Relaxed structures from a DFT study of these cases:
- a 2-atom Fe cluster on α-cristobalite SiO2(101) with 2.4 OSiMe3 and 2.4 OH per nm²
- a single Fe adatom on α-cristobalite SiO2(101) with 2.4 OSiMe3 and 2.4 OH per nm²
- a 3-atom Fe cluster on α-cristobalite SiO2(101) with 2.4 OSiMe3 and 2.4 OH per nm²
- a 4-atom Fe cluster on α-cristobalite SiO2(101) with 2.4 OSiMe3 and 2.4 OH per nm²
- a 5-atom Fe cluster on α-cristobalite SiO2(101) with 2.4 OSiMe3 and 2.4 OH per nm²
- a 6-atom Fe cluster on α-cristobalite SiO2(101) with 2.4 OSiMe3 and 2.4 OH per nm²

They can include metastable forms and reference structures, such as a clean host or a free molecule. Learned potentials proposed many of the starting structures, and made any amorphous part.

A slab (C12Fe5H48O64Si36, net moment 16 μB), relaxed in PBEsol with the first 40 atoms held:
165
Lattice="12.8567 0 0 -2.0524 12.6918 0 0 0 30.6" pbc="T T F"
H 7.08 2.814 2
H 3.353 5.987 2
H -0.375 9.16 2
H 8.755 12.333 2
H 1.73 0.184 2.474
H 10.859 3.357 2.474
H 7.132 6.53 2.474
H 3.405 9.703 2.474
O 5.86 1.102 3.332
O 2.133 4.275 3.332
O 11.262 7.448 3.332
O 7.535 10.621 3.332
Si 6.589 2.542 3.355
Si 2.862 5.715 3.355
Si -0.866 8.888 3.355
Si 8.264 12.061 3.355
Si 2.254 0.294 3.843
O 9.266 0.518 3.774
Si 11.383 3.467 3.843
O 5.539 3.691 3.774
Si 7.656 6.64 3.843
O 1.812 6.864 3.774
Si 3.929 9.813 3.843
O 10.942 10.037 3.774
O 0 2.816 3.898
O 9.129 5.989 3.898
O 5.402 9.162 3.898
O 1.675 12.335 3.898
Si 5.232 0.017 4.345
O 2.383 1.84 4.29
Si 1.505 3.19 4.345
O 11.512 5.013 4.29
Si 10.634 6.363 4.345
O 7.785 8.186 4.29
Si 6.907 9.536 4.345
O 4.058 11.358 4.29
O 7.806 2.577 4.414
O 4.078 5.75 4.414
O 0.351 8.923 4.414
O 9.48 12.096 4.414
Si 9.106 1.724 4.843
O 10.418 2.672 4.883
Si 5.378 4.89 4.862
O 6.687 5.845 4.881
Si 1.652 8.064 4.854
O 2.958 9.022 4.885
Si 10.78 11.236 4.865
O -0.765 12.189 4.882
O 5.288 0.632 5.848
O 10.677 7 5.839
O 1.568 3.807 5.851
O 6.905 10.118 5.873
O 8.865 1.132 6.324
O 1.439 7.469 6.346
O 5.164 4.302 6.358
O 10.578 10.669 6.374
O 9.44 5.157 7.221
O 0.444 1.913 7.267
Si 1.089 3.398 7.344
Si 10.164 6.604 7.325
O 2.069 11.486 7.314
Si 4.816 0.267 7.351
O 5.737 8.322 7.408
Si 6.448 9.775 7.4
O 11.063 0.597 7.695
Si 9.585 1.245 7.768
O 3.703 1.331 7.847
O 7.301 3.735 7.835
Si 5.813 4.379 7.847
Si 2.079 7.522 7.835
O -0.044 4.44 7.856
O 3.568 6.903 7.855
O 9.093 7.692 7.854
O -0.154 10.147 7.878
Si -1.668 10.735 7.879
O 5.392 10.885 7.944
Si 12.519 0.951 8.319
O 9.722 2.776 8.288
Si 8.809 4.118 8.299
Si 1.363 10.446 8.327
O 6.048 0.329 8.395
O 2.308 3.465 8.412
O 5.934 5.902 8.392
O 11.41 6.597 8.359
Si 5.043 7.27 8.441
O 2.174 9.055 8.379
O 7.71 9.833 8.418
O -1.573 12.249 8.46
O 8.682 0.416 8.809
O 1.148 6.648 8.825
Si 3.577 2.569 8.895
O 4.899 3.507 8.862
Si -0.181 5.714 8.852
Si 8.954 8.918 8.914
O 10.296 9.834 8.879
Si 5.299 12.188 8.905
O 12.434 1.605 9.805
O 8.891 4.69 9.82
H 12.149 2.532 9.882
O 1.465 11.02 9.887
O 5.059 7.799 9.962
H 8.278 5.402 10.078
H 1.158 11.928 10.077
O 3.364 1.953 10.372
O -0.388 5.177 10.366
O 8.737 8.348 10.401
H 4.319 8.227 10.488
O 5.168 11.852 10.482
H -0.177 8.212 10.639
H 7.698 2.385 10.799
H 10.95 7.925 10.991
H 6.05 1.856 11.215
H 6.591 6.226 11.16
H 6.1 9.588 11.314
H 10.005 1.022 11.362
C -0.887 7.818 11.387
C 7.099 1.843 11.548
H 3.802 4.807 11.524
Fe 2.316 9.89 11.465
H 8.022 11.948 11.466
H 0.872 3.394 11.602
H 1.948 6.518 11.588
Si 7.738 0.107 11.772
Si -0.414 6.073 11.789
C 9.602 0.15 11.9
Si 8.035 8.117 11.898
Si 3.138 2.436 11.968
H 8.058 5.611 12.031
C 7.299 6.408 11.985
H 0.788 1.685 12.077
H 5.175 3.835 12.09
C 4.097 4.015 12.23
C 6.725 9.398 12.202
C 1.313 2.634 12.265
H -0.776 8.462 12.277
H 7.17 2.406 12.493
C 1.334 6.171 12.464
H 7.182 10.335 12.549
H 10.299 5.111 12.559
Fe 2.782 7.941 12.678
H 3.411 0.083 12.797
H 1.755 5.235 12.851
H 6.708 6.339 12.914
Fe 4.109 9.782 12.889
H 9.921 0.226 12.952
C 11.325 5.157 12.957
H 6.094 8.982 13.03
H 3.824 11.712 13.027
C 3.785 1.087 13.072
H 4.883 1.051 13.071
H 11.682 4.123 13.089
H 9.837 9.293 13.147
H 1.127 2.929 13.311
H 3.955 4.41 13.25
H 1.282 6.928 13.309
H 10.037 7.529 13.298
C 9.297 8.339 13.25
C 4.892 12.005 13.273
Fe 1.699 9.705 13.686
H 5.47 11.146 13.691
H 11.296 5.636 13.949
H 6.841 0.007 14.121
H 3.46 1.275 14.109
H 8.759 8.361 14.213
Fe 3.459 8.744 14.787

A slab (C12Fe5H48O64Si36, net moment 16 μB), relaxed in rev-vdW-DF2 with the first 40 atoms held:
165
Lattice="12.8567 0 0 -2.0524 12.6918 0 0 0 30.6" pbc="T T F"
H 7.08 2.814 2
H 3.353 5.987 2
H -0.375 9.16 2
H 8.755 12.333 2
H 1.73 0.184 2.474
H 10.859 3.357 2.474
H 7.132 6.53 2.474
H 3.405 9.703 2.474
O 5.86 1.102 3.332
O 2.133 4.275 3.332
O 11.262 7.448 3.332
O 7.535 10.621 3.332
Si 6.589 2.542 3.355
Si 2.862 5.715 3.355
Si -0.866 8.888 3.355
Si 8.264 12.061 3.355
Si 2.254 0.294 3.843
O 9.266 0.518 3.774
Si 11.383 3.467 3.843
O 5.539 3.691 3.774
Si 7.656 6.64 3.843
O 1.812 6.864 3.774
Si 3.929 9.813 3.843
O 10.942 10.037 3.774
O 0 2.816 3.898
O 9.129 5.989 3.898
O 5.402 9.162 3.898
O 1.675 12.335 3.898
Si 5.232 0.017 4.345
O 2.383 1.84 4.29
Si 1.505 3.19 4.345
O 11.512 5.013 4.29
Si 10.634 6.363 4.345
O 7.785 8.186 4.29
Si 6.907 9.536 4.345
O 4.058 11.358 4.29
O 7.806 2.577 4.414
O 4.078 5.75 4.414
O 0.351 8.923 4.414
O 9.48 12.096 4.414
Si 9.105 1.722 4.847
O 10.42 2.672 4.892
Si 5.377 4.887 4.869
O 6.689 5.845 4.891
Si 1.65 8.061 4.862
O 2.961 9.02 4.894
Si 10.778 11.232 4.872
O -0.763 12.187 4.893
O 5.288 0.64 5.847
O 10.683 7.01 5.838
O 1.575 3.813 5.851
O 6.901 10.132 5.876
O 8.859 1.117 6.325
O 5.161 4.285 6.363
O 1.42 7.456 6.35
O 10.554 10.648 6.375
O 0.412 1.916 7.25
O 9.424 5.152 7.198
Si 4.777 0.264 7.337
Si 1.063 3.404 7.336
Si 10.142 6.608 7.315
O 2.024 11.481 7.276
O 5.713 8.308 7.365
Si 6.413 9.774 7.394
O 11.05 0.558 7.715
Si 9.573 1.222 7.775
O 3.656 1.338 7.812
O -0.078 4.459 7.813
Si 2.061 7.512 7.843
O 9.055 7.7 7.816
O 7.296 3.713 7.862
Si 5.804 4.361 7.858
O 3.547 6.871 7.86
O -0.177 10.089 7.867
Si -1.684 10.708 7.881
O 5.339 10.871 7.945
Si 12.519 0.931 8.312
O 9.727 2.761 8.289
Si 8.815 4.109 8.293
Si 1.339 10.436 8.31
O 5.993 0.322 8.407
O 2.264 3.47 8.431
O 5.931 5.894 8.392
O 11.371 6.603 8.375
Si 5.03 7.261 8.416
O 2.176 9.054 8.376
O 7.659 9.824 8.441
O -1.552 12.235 8.439
O 8.643 0.402 8.801
Si -0.213 5.709 8.846
O 1.117 6.65 8.837
Si 3.539 2.558 8.888
O 4.87 3.495 8.866
Si 8.916 8.902 8.909
O 10.257 9.832 8.889
Si 5.25 12.18 8.91
O 12.45 1.589 9.802
O 8.923 4.711 9.808
H 12.119 2.499 9.895
O 5.054 7.835 9.928
O 1.416 11.057 9.856
H 8.351 5.463 10.04
H 1.08 11.962 10.017
O -0.413 5.133 10.349
O 3.333 1.915 10.36
H 4.294 8.23 10.432
O 8.707 8.272 10.378
O 5.134 11.873 10.497
H 7.67 2.432 10.661
H -0.222 8.158 10.668
H 10.897 7.866 10.929
H 6.032 1.901 11.095
H 6.537 6.202 11.126
H 6.133 9.658 11.237
H 9.992 1.172 11.327
H 3.624 4.855 11.313
H 8.031 12.1 11.279
C 7.078 1.917 11.431
C -0.967 7.76 11.378
Fe 2.197 9.939 11.546
H 0.786 3.276 11.603
Si 7.739 0.193 11.732
C 9.617 0.254 11.803
Si -0.524 6.001 11.79
H 1.88 6.38 11.754
Si 3.124 2.48 11.939
H 5.079 3.999 11.852
Si 7.983 8.097 11.881
C 7.186 6.408 11.988
H 0.83 1.587 12.145
C 4.005 4.13 12.05
H 7.912 5.592 12.117
C 6.74 9.454 12.127
H 7.139 2.527 12.348
C 1.292 2.576 12.28
H -0.908 8.398 12.273
H 10.152 4.996 12.398
H 7.25 10.371 12.444
C 1.182 6.091 12.578
H 9.976 0.246 12.844
Fe 2.669 7.976 12.775
H 3.579 0.203 12.865
C 11.147 5.043 12.864
H 6.53 6.399 12.875
H 11.509 4.01 12.984
H 3.902 4.584 13.049
H 1.552 5.171 13.041
H 6.08 9.121 12.961
Fe 3.987 9.816 12.988
C 3.868 1.239 13.115
H 4.963 1.293 13.139
H 3.893 11.872 13.136
H 9.788 9.237 13.178
H 1.114 2.896 13.319
H 9.943 7.471 13.341
C 9.225 8.295 13.264
C 4.963 12.155 13.305
H 1.108 6.876 13.38
H 5.548 11.296 13.684
Fe 1.572 9.785 13.791
H 11.048 5.484 13.866
H 6.989 0.186 14.135
H 3.502 1.438 14.136
H 8.657 8.332 14.21
Fe 3.326 8.767 14.905

A slab (C12Fe6H48O64Si36, net moment 18 μB), relaxed in r2SCAN+rVV10 with the first 40 atoms held:
166
Lattice="12.8567 0 0 -2.0524 12.6918 0 0 0 30.6" pbc="T T F"
H 7.08 2.814 2
H 3.353 5.987 2
H -0.375 9.16 2
H 8.755 12.333 2
H 1.73 0.184 2.474
H 10.859 3.357 2.474
H 7.132 6.53 2.474
H 3.405 9.703 2.474
O 5.86 1.102 3.332
O 2.133 4.275 3.332
O 11.262 7.448 3.332
O 7.535 10.621 3.332
Si 6.589 2.542 3.355
Si 2.862 5.715 3.355
Si -0.866 8.888 3.355
Si 8.264 12.061 3.355
Si 2.254 0.294 3.843
O 9.266 0.518 3.774
Si 11.383 3.467 3.843
O 5.539 3.691 3.774
Si 7.656 6.64 3.843
O 1.812 6.864 3.774
Si 3.929 9.813 3.843
O 10.942 10.037 3.774
O 0 2.816 3.898
O 9.129 5.989 3.898
O 5.402 9.162 3.898
O 1.675 12.335 3.898
Si 5.232 0.017 4.345
O 2.383 1.84 4.29
Si 1.505 3.19 4.345
O 11.512 5.013 4.29
Si 10.634 6.363 4.345
O 7.785 8.186 4.29
Si 6.907 9.536 4.345
O 4.058 11.358 4.29
O 7.806 2.577 4.414
O 4.078 5.75 4.414
O 0.351 8.923 4.414
O 9.48 12.096 4.414
Si 9.104 1.726 4.832
Si 5.376 4.892 4.848
Si 1.647 8.065 4.841
O 10.413 2.669 4.863
O 6.681 5.845 4.863
O 2.952 9.018 4.867
Si 10.778 11.236 4.851
O -0.772 12.188 4.865
O 5.262 0.625 5.841
O 1.562 3.805 5.841
O 10.723 7 5.822
O 6.891 10.135 5.863
O 8.874 1.153 6.314
O 5.175 4.296 6.333
O 1.423 7.461 6.318
O 10.584 10.648 6.344
O 9.561 5.077 7.148
O 0.559 1.857 7.269
Si 1.145 3.359 7.334
Si 10.237 6.539 7.285
O 5.789 8.279 7.332
O 2.155 11.435 7.34
Si 4.863 0.227 7.351
Si 6.476 9.738 7.383
O 11.118 0.646 7.595
Si 9.622 1.221 7.736
O 7.354 3.763 7.743
O 3.594 6.885 7.722
Si 5.853 4.353 7.799
Si 2.099 7.473 7.78
O 9.129 7.584 7.802
O -0.112 10.14 7.793
Si -1.638 10.679 7.83
O 3.753 1.251 7.915
O -0.003 4.351 7.89
O 5.433 10.788 8.04
Si 8.853 4.106 8.235
O 6.156 0.307 8.305
Si 12.564 0.907 8.267
O 9.692 2.728 8.33
O 2.4 3.451 8.341
O 11.477 6.535 8.315
Si 5.055 7.231 8.327
O 7.775 9.749 8.344
Si 1.392 10.392 8.298
O 5.935 5.871 8.355
O 2.177 8.991 8.354
O -1.591 12.181 8.429
O 8.788 0.295 8.741
O 4.978 3.442 8.797
Si -0.126 5.658 8.836
O 1.213 6.562 8.762
Si 9.005 8.826 8.83
O 10.352 9.726 8.797
Si 3.634 2.549 8.877
Si 5.357 12.162 8.896
O 8.895 4.782 9.711
O 12.445 1.542 9.751
H 12.09 2.43 9.85
H 8.449 5.627 9.834
O 4.987 7.798 9.837
O 1.432 10.927 9.863
H 1.059 11.792 10.081
H 4.213 8.303 10.19
O 8.776 8.201 10.288
O 3.39 2.043 10.382
H 7.561 2.432 10.357
O -0.334 5.177 10.356
O 5.18 11.983 10.485
H -0.125 8.118 10.564
H 10.98 7.964 10.751
H 5.941 2.014 10.905
H 3.269 5.091 10.936
H 10.042 0.512 11.098
H 6.082 9.609 11.053
C 6.988 2.046 11.203
C -0.924 7.81 11.249
H 6.488 6.427 11.275
H 4.838 4.465 11.442
H 7.465 10.61 11.445
H 0.699 3.32 11.533
Fe 2.221 9.848 11.561
Si 7.627 0.371 11.695
C 3.779 4.511 11.713
Si -0.613 6.053 11.75
Si 8.06 8.276 11.788
C 6.911 9.72 11.754
Si 3.103 2.782 11.859
C 9.458 0.513 12.021
H 0.938 1.65 12.042
H 7.096 2.77 12.016
H 10.019 5.032 11.987
C 7.192 6.654 12.079
H -0.859 8.48 12.11
C 1.279 2.676 12.194
H 7.895 5.823 12.179
H 1.783 6.44 12.177
H 9.641 1.471 12.517
Fe 4.268 8.502 12.524
H 3.704 5.078 12.645
C 10.894 5.134 12.632
H 7.792 12.42 12.672
C 0.923 6.12 12.812
H 6.502 9.913 12.751
H 11.253 4.126 12.861
H 9.886 9.504 12.93
H 6.618 6.699 13.012
H 3.629 12.373 13.021
Fe 2.104 8.141 13.067
C 9.314 8.593 13.123
H 3.726 0.774 13.17
C 3.976 1.84 13.198
H 5.058 1.946 13.15
H 1.059 2.949 13.229
C 4.721 12.417 13.228
H 1.228 5.193 13.293
H 10.018 7.776 13.264
Fe 3.428 10.461 13.376
H 5.16 11.428 13.479
H 10.594 5.6 13.572
H 0.703 6.843 13.632
Fe 1.254 10.089 13.939
H 6.901 0.361 14.105
H 8.775 8.733 14.065
H 3.651 2.221 14.17
Fe 3.312 8.76 14.873

A slab (C12Fe6H48O64Si36, net moment 18 μB), relaxed in r2SCAN+rVV10 with the first 40 atoms held:
166
Lattice="12.8567 0 0 -2.0524 12.6918 0 0 0 30.6" pbc="T T F"
H 7.08 2.814 2
H 3.353 5.987 2
H -0.375 9.16 2
H 8.755 12.333 2
H 1.73 0.184 2.474
H 10.859 3.357 2.474
H 7.132 6.53 2.474
H 3.405 9.703 2.474
O 5.86 1.102 3.332
O 2.133 4.275 3.332
O 11.262 7.448 3.332
O 7.535 10.621 3.332
Si 6.589 2.542 3.355
Si 2.862 5.715 3.355
Si -0.866 8.888 3.355
Si 8.264 12.061 3.355
Si 2.254 0.294 3.843
O 9.266 0.518 3.774
Si 11.383 3.467 3.843
O 5.539 3.691 3.774
Si 7.656 6.64 3.843
O 1.812 6.864 3.774
Si 3.929 9.813 3.843
O 10.942 10.037 3.774
O 0 2.816 3.898
O 9.129 5.989 3.898
O 5.402 9.162 3.898
O 1.675 12.335 3.898
Si 5.232 0.017 4.345
O 2.383 1.84 4.29
Si 1.505 3.19 4.345
O 11.512 5.013 4.29
Si 10.634 6.363 4.345
O 7.785 8.186 4.29
Si 6.907 9.536 4.345
O 4.058 11.358 4.29
O 7.806 2.577 4.414
O 4.078 5.75 4.414
O 0.351 8.923 4.414
O 9.48 12.096 4.414
Si 9.107 1.721 4.845
Si 5.376 4.894 4.841
Si 1.648 8.07 4.835
O 10.411 2.673 4.865
O 6.682 5.845 4.865
O 2.955 9.019 4.867
Si 10.777 11.232 4.853
O -0.776 12.192 4.868
O 5.251 0.625 5.848
O 10.682 6.993 5.833
O 6.946 10.18 5.828
O 1.507 3.788 5.854
O 8.932 1.129 6.334
O 5.169 4.298 6.322
O 1.423 7.48 6.314
O 10.591 10.612 6.333
O 5.912 8.22 7.199
O 9.699 5.033 7.251
Si 10.298 6.532 7.332
Si 6.527 9.709 7.314
O 2.117 11.42 7.299
Si 4.851 0.196 7.354
O 0.558 1.881 7.396
Si 1.169 3.378 7.381
O 7.416 3.802 7.626
O 3.667 6.932 7.591
Si 2.169 7.501 7.742
O 11.13 0.632 7.758
Si 9.605 1.164 7.801
Si 5.906 4.343 7.758
O -0.094 10.039 7.767
Si -1.603 10.619 7.811
O 9.166 7.519 7.93
O 5.407 10.697 7.925
O 3.769 1.219 7.978
O 0.051 4.351 8.027
Si 5.127 7.234 8.216
O 6.152 0.223 8.304
Si 12.617 0.845 8.336
O 2.499 3.48 8.286
Si 8.875 4.075 8.266
O 5.948 5.851 8.35
O 11.595 6.594 8.286
O 7.806 9.75 8.289
Si 1.394 10.379 8.301
O 9.642 2.661 8.412
O 2.236 9.002 8.358
O -1.513 12.137 8.36
O 1.342 6.553 8.732
O 8.751 0.191 8.751
O 5.092 3.388 8.758
O 10.362 9.711 8.796
Si 3.705 2.571 8.872
Si -0.036 5.724 8.884
Si 9.005 8.836 8.865
Si 5.332 12.023 8.856
O 5.037 7.855 9.707
O 8.807 4.711 9.755
H 4.652 8.728 9.836
O 1.383 10.98 9.828
O 12.615 1.333 9.916
H 8.412 5.582 9.862
H 1.158 11.926 9.95
H 12.238 2.193 10.142
H -0.2 8.488 10.169
O 8.666 8.352 10.35
O 3.465 2.203 10.409
O 5.121 11.599 10.387
O -0.218 5.426 10.454
H 7.678 1.995 10.715
H 11.079 8.032 10.793
H 5.965 1.649 10.969
H 4.289 5.176 11.098
H 2.369 7.132 11.079
C -0.725 8.124 11.056
C 6.957 1.559 11.414
H 7.798 12.569 11.429
H 1.272 4.054 11.456
H 5.628 4.104 11.521
Fe 0.545 0.113 11.639
H 6.221 9.692 11.584
Si 0.029 6.553 11.684
Fe 0.189 10.923 11.75
C 4.625 4.421 11.815
H -0.649 8.899 11.844
Si 5.346 12.482 11.8
Si 3.454 2.971 11.887
Si 8.207 8.249 11.936
H 7.477 5.904 12.041
C 1.827 6.923 12.003
H 5.75 8.045 12.003
H 9.24 5.983 12.061
C 6.471 8.835 12.211
H 6.984 2.171 12.319
C 1.723 3.483 12.265
C 7.14 12.415 12.289
C 8.334 6.463 12.431
H 9.332 10.333 12.364
H 1.113 2.588 12.455
H 2.359 6.142 12.542
H 1.859 7.833 12.614
H 4.128 0.718 12.676
H 3.22 11.589 12.734
H 4.692 4.906 12.793
H 7.411 11.466 12.754
C 9.354 9.36 12.913
H 9.426 0.507 13.014
H 10.37 8.94 12.966
Fe 11.076 10.973 12.966
Fe 2.301 0.054 13.108
H 10.987 5.777 13.084
C 4.255 11.698 13.077
C 3.975 1.706 13.164
H 1.693 4.081 13.179
C -0.799 5.922 13.219
H 6.357 9.137 13.256
H 4.615 10.698 13.323
H -0.376 4.968 13.536
H 8.316 6.36 13.518
H 4.919 1.912 13.671
H 8.983 9.518 13.927
H 3.218 1.64 13.979
H -0.656 6.64 14.032
H 4.236 12.278 14.003
Fe 0.292 0.196 14.211
Fe -0.01 10.916 14.379

A slab (C12Fe6H48O64Si36, net moment 20 μB), relaxed in r2SCAN+rVV10 with the first 40 atoms held:
166
Lattice="12.8567 0 0 -2.0524 12.6918 0 0 0 30.6" pbc="T T F"
H 7.08 2.814 2
H 3.353 5.987 2
H -0.375 9.16 2
H 8.755 12.333 2
H 1.73 0.184 2.474
H 10.859 3.357 2.474
H 7.132 6.53 2.474
H 3.405 9.703 2.474
O 5.86 1.102 3.332
O 2.133 4.275 3.332
O 11.262 7.448 3.332
O 7.535 10.621 3.332
Si 6.589 2.542 3.355
Si 2.862 5.715 3.355
Si -0.866 8.888 3.355
Si 8.264 12.061 3.355
Si 2.254 0.294 3.843
O 9.266 0.518 3.774
Si 11.383 3.467 3.843
O 5.539 3.691 3.774
Si 7.656 6.64 3.843
O 1.812 6.864 3.774
Si 3.929 9.813 3.843
O 10.942 10.037 3.774
O 0 2.816 3.898
O 9.129 5.989 3.898
O 5.402 9.162 3.898
O 1.675 12.335 3.898
Si 5.232 0.017 4.345
O 2.383 1.84 4.29
Si 1.505 3.19 4.345
O 11.512 5.013 4.29
Si 10.634 6.363 4.345
O 7.785 8.186 4.29
Si 6.907 9.536 4.345
O 4.058 11.358 4.29
O 7.806 2.577 4.414
O 4.078 5.75 4.414
O 0.351 8.923 4.414
O 9.48 12.096 4.414
Si 9.104 1.722 4.835
Si 5.378 4.894 4.844
Si 1.647 8.067 4.84
O 10.412 2.671 4.867
O 6.682 5.848 4.866
O 2.956 9.014 4.866
Si 10.779 11.23 4.855
O -0.779 12.195 4.869
O 5.244 0.628 5.84
O 1.538 3.821 5.84
O 10.667 7.017 5.824
O 6.94 10.171 5.838
O 8.895 1.117 6.312
O 5.201 4.295 6.329
O 1.417 7.469 6.318
O 10.607 10.602 6.338
O 9.635 5.086 7.218
O 5.835 8.263 7.218
Si 4.815 0.218 7.346
O 0.479 1.944 7.298
Si 10.247 6.58 7.319
Si 6.489 9.738 7.329
O 2.096 11.44 7.31
Si 1.138 3.424 7.353
O 3.622 6.901 7.647
O 11.105 0.59 7.686
Si 9.6 1.174 7.757
O 7.4 3.803 7.758
Si 5.885 4.356 7.791
Si 2.142 7.536 7.758
Si -1.606 10.636 7.826
O 3.733 1.274 7.908
O 9.127 7.58 7.915
O -0.105 10.05 7.857
O 5.395 10.763 7.932
O 0.034 4.439 7.954
Si 12.588 0.874 8.232
Si 5.086 7.249 8.235
O 6.125 0.291 8.287
O 9.715 2.687 8.313
O 2.416 3.476 8.331
Si 8.908 4.086 8.266
O 11.535 6.653 8.286
O 2.27 9.046 8.311
O 7.748 9.765 8.336
O -1.515 12.182 8.315
O 5.934 5.878 8.351
Si 1.398 10.418 8.364
O 8.735 0.262 8.752
O 5.016 3.431 8.774
O 1.272 6.654 8.786
O 10.328 9.758 8.825
Si 5.306 12.103 8.842
Si 3.651 2.568 8.869
Si -0.085 5.783 8.853
Si 8.969 8.868 8.892
O 5.02 7.878 9.729
O 12.601 1.392 9.803
O 9.003 4.681 9.767
H 4.589 8.732 9.841
O 1.468 11.03 9.846
H 12.234 2.251 10.046
H 8.422 5.405 10.018
O 3.421 2.145 10.399
O -0.329 5.4 10.394
O 8.694 8.38 10.395
H 0.679 11.229 10.406
O 5.099 11.735 10.39
H 7.738 2.1 10.539
H 3.596 5.243 10.722
H 6.655 6.048 10.74
H -0.342 8.504 10.698
H 5.998 1.92 10.791
H 10.825 7.966 10.98
H 5.11 4.504 11.244
C 6.975 1.776 11.253
H 0.913 3.736 11.324
H 6.396 9.969 11.306
Fe -1.639 12.668 11.289
C -1.024 7.999 11.393
C 4.069 4.669 11.523
H 7.683 12.657 11.541
Si 7.279 0.005 11.75
C 7.176 6.265 11.674
H 2 7.042 11.66
Fe 11.171 10.412 11.716
Si 3.242 3.027 11.805
Si -0.346 6.301 11.795
Si 7.845 7.998 11.782
H 7.928 5.499 11.877
H 7.049 2.442 12.116
C 1.424 3.189 12.116
H 5.496 8.673 12.088
C 6.453 9.197 12.072
H 0.985 2.184 12.201
H 4.058 5.289 12.422
H -1.017 8.535 12.363
C 6.99 12.627 12.393
H 6.425 6.169 12.462
C 1.358 6.646 12.451
H 3 12.031 12.517
H 10.445 5.202 12.567
Fe 9.643 11.827 12.818
H 1.853 5.784 12.89
Fe -0.207 11.77 12.895
H 9.252 0.798 13.031
C 11.448 5.342 12.976
H 6.581 9.684 13.04
H 7.174 11.72 12.976
C 4.003 11.999 12.952
H 1.226 3.684 13.069
H 11.874 4.35 13.137
H 5.093 2.048 13.161
C 4.014 2.158 13.249
H 9.776 7.298 13.201
H 1.277 7.419 13.222
H 4.241 10.952 13.156
C 8.967 8.023 13.257
H 3.573 1.168 13.401
H 9.406 9.016 13.427
H 11.362 5.83 13.949
H 3.98 12.534 13.903
Fe 0.322 0.426 14.034
H 8.363 7.779 14.137
H 3.808 2.738 14.154
Fe -1.746 10.826 14.357
